Simulation summary

CuFeTeS (space group P3m1, trigonal) by DFT (r2SCAN) -> heat of formation -0.24 eV atom⁻¹
Y2NbS5 (space group P1) by r²SCAN+rVV10 -> site magnetic moment (max.) 1.17 μ_B, magnitude of the spin polarisation P at the Fermi energy 0.00 %, energy change from FM to the most stable non-FM ordering -8 meV per magnetic atom
ScNbN2 (space group P63/mmc, hexagonal) by hybrid DFT (HSE06) -> calculated energy gap 0.43 eV
Cs4(CN)Br3 (011) surface (space group Aem2, orthorhombic) by DFT (r2SCAN) -> surface energy γ 0.16 J m-2
LaInGa2O6 (space group Pmc21, orthorhombic) by DFT (r2SCAN) -> calculated energy gap 2.67 eV
Ti4MnNi3Pb2Sb2 (space group Cmm2) by DFT-PBEsol (remark: the magnetic order is undecided) -> magnetic moment per atom 0.00 Bohr magnetons per atom
La2FeGe4 (space group Amm2, orthorhombic) by DFT (r2SCAN) -> calculated energy gap 0.00 eV
Li2TlBi (space group P63/mmc, hexagonal) by r²SCAN+rVV10 -> G 22 GPa, Young's modulus E 54 GPa
ZrAu (space group P4/nmm, tetragonal), nonmagnetic calculation by DFT (r2SCAN) -> heat of formation -0.60 eV atom⁻¹
La3YO6 (space group R-3, rhombohedral) by hybrid DFT (HSE06) -> calculated energy gap 5.38 eV
Cr2Ru3Al (space group P-3m1), (11-21) surface by DFT-PBEsol -> vacuum work function 4.36 eV
Ru7Si8 (space group R3, rhombohedral) by DFT (r2SCAN) -> calculated energy gap 0.00 eV
CrAg (space group P4/nmm, tetragonal) by DFT (r2SCAN) -> magnetic moment per atom 0.00 Bohr magnetons per atom
ScMgAsTe (space group Pnma, orthorhombic) by r²SCAN+rVV10 -> ρ 4.87 g/cm3, cohesive energy (E_coh) 4.12 eV atom⁻¹
SrSn2Se5 (space group C2/c, monoclinic) by DFT (r2SCAN) -> V/N 28.9 Å^3/atom
Cs3LiGe4 (space group Pnma, orthorhombic) by hybrid DFT (HSE06) -> heat of formation -0.26 eV atom⁻¹